First-principles data

Formula & Case & Theory & Result \\
\hline
wurtzite Al$_{0.75}$Sc$_{0.25}$N doped with Zr (6.25% of cation sites), charge-compensated by cation vacancies (2.08% of cation sites) & (0001)-oriented film at +1% biaxial strain, single Al$_{32}$Sc$_{12}$Zr$_{3}$N$_{48}$ special quasirandom structure & r²SCAN+rVV10 & mean Al charge state from Bader partitioning, positive for electron loss 2.49 e; mean Sc charge state from Bader partitioning, positive for electron loss 1.89 e; mean Zr charge state from Bader partitioning, positive for electron loss 2.33 e; mean N charge state from Bader partitioning, positive for electron loss -2.28 e \\
wurtzite AlN with Sc on 8.33% of the cation sites & (0001) film at +3% biaxial strain, one quasi-random Al44Sc4N48 cell & r²SCAN+rVV10 & mean Al charge state from Bader partitioning, positive for electron loss 2.50 e; mean Sc charge state from Bader partitioning, positive for electron loss 1.91 e; mean N charge state from Bader partitioning, positive for electron loss -2.44 e \\
h-BN-like Al$_{0.67}$Sc$_{0.33}$N with 4.17% In substitution on the cation sublattice, layers constrained to be planar & zero stress, one Al$_{30}$Sc$_{16}$In$_{2}$N$_{48}$ special quasirandom structure (SQS) & r²SCAN+rVV10 & mean Al charge state from Bader partitioning, positive for electron loss 2.51 e; mean Sc charge state from Bader partitioning, positive for electron loss 1.88 e; mean In charge state from Bader partitioning, positive for electron loss 1.60 e; mean N charge state from Bader partitioning, positive for electron loss -2.26 e \\
zinc blende AlN with Lu on 33.3% of the cation sites & stress-free, one quasi-random Al32Lu16N48 cell & r²SCAN+rVV10 & mean Al charge state from Bader partitioning, positive for electron loss 2.48 e; mean Lu charge state from Bader partitioning, positive for electron loss 1.90 e; mean N charge state from Bader partitioning, positive for electron loss -2.29 e \\